[DFT-r2SCAN] Mo1 Rh2 W1 [Cmmm]: volume = 14.6 Å³ per atom
[HSE12s] Cu2 In1 [C2/c]: volume = 15.4 Å³ per atom
[DFT-HSE06] Cl2 Fe2 O1 S2 Sr2 [I4/mmm] (remark: doubtful): calculated band gap = 1.83 eV
[PET-OMat-S (machine-learned potential)] Au1 Rh3 [P-6m2]: energy of formation = 0.14 eV per atom
[rev-vdW-DF2] As2 Ge1 K2 [Ibam] (remark: doubtful: it includes the strain energy of another functional's geometry): energy of formation = -0.40 eV per atom
[DFT-r2SCAN] Ni1 P2 Y1 [I-4m2]: lowest optical phonon at the zone centre (negative if imaginary) = 172.3 cm⁻¹
[DFT-PBEsol] Ag1 In1 Te2 [R3m]: density of states within about 0.2 eV of the Fermi level = 0.183 states/eV per atom, mean Fermi velocity = 3.591 10⁵ m/s, shear modulus (Hill average) = 10.59 GPa, Young's modulus (Hill average) = 29.34 GPa, energy relative to the I-42d structure = 51.13 meV/atom, Poisson's ratio (Hill average) = 0.386
[DFT (LDA)] MnRuPdAl [F-43m] (remark: not the ground state): density of states within about 0.2 eV of the Fermi level = 0.598 states/eV per atom, mean Fermi velocity = 1.779 10⁵ m/s, spin polarisation near the Fermi level = 78.55 %, largest spin moment on one atom = 3.399 μB